Task: estimate the optB88-vdW result for orthorhombic La₄Cu₃Ge (space group Pmm2) (remark: doubtful: it includes the strain energy of another functional's geometry).
Answer: E_f -0.3 eV/atom

Task: estimate the r2SCAN+D3(BJ)-ATM result for monoclinic ordered Cs₀.₅K₀.₅CdAs₀.₂₅P₀.₇₅ (space group Cm).
Answer: E_f -0.5 eV/atom

Q: What does optB88-vdW give for rhombohedral ordered Mg₀.₂₅Hg₀.₂₅Zn₀.₅S (space group R3m) (remark: doubtful: it includes the strain energy of another functional's geometry)?
A: The E_f is -0.9 eV/atom.

Q: What does HSE give for tetragonal NbTiN (space group P4/nmm)?
A: The E_f is -0.9 eV/atom.

Task: estimate the r²SCAN result for cubic Sr₂ZrAlO₆ (space group Fm-3m).
Answer: E_f -3.2 eV/atom

Q: What does GGA-PBEsol give for Cs2Al2Sb2S (space group C2/m)?
A: The E_f is -0.7 eV/atom.

Q: What does PET-OMat-S (machine-learned potential) give for tetragonal ordered CuIn₀.₅Al₀.₅S₂ (space group I-42m)?
A: The E_f is -0.7 eV/atom.

Q: What does r²SCAN give for AgGaSe2 (space group P42/m)?
A: The E_f is -0.5 eV/atom.
Experimentally, AgGaSe2 (I-42d) has a formation enthalpy of -239.4 kJ/mol (298 K, EMF).

Task: estimate the r²SCAN result for TaNbRu4Ir2 (space group I4/mmm).
Answer: E_f -0.4 eV/atom

Task: estimate the GGA-PBEsol result for tetragonal NiIn₄Cu₂ (space group I4/mmm).
Answer: E_f 0.0 eV/atom

Q: What does SCAN give for monoclinic TaVMoP₃ (space group Cm) (remark: doubtful: it includes the strain energy of another functional's geometry)?
A: The E_f is -0.8 eV/atom.

Task: estimate the r2SCAN+SOC result for cubic Zr₃Rh (space group Pm-3n).
Answer: E_f -0.3 eV/atom

Q: What does LDA give for rhombohedral Cs₃TeO₃F₃ (space group R3) (remark: doubtful: it includes the strain energy of another functional's geometry)?
A: The E_f is -2.2 eV/atom.

Q: What does GGA-PBEsol give for orthorhombic GaAl₂Sb₃ (space group Pmn2₁)?
A: The E_f is -0.1 eV/atom.

Q: What does PET-OMat-S (machine-learned potential) give for Y3Pt2Ga (space group P4/mmm)?
A: The E_f is -1.0 eV/atom.

Task: estimate the r²SCAN result for tetragonal Pb₂Ag₂SeTeF₂ (space group P4mm).
Answer: E_f -1.1 eV/atom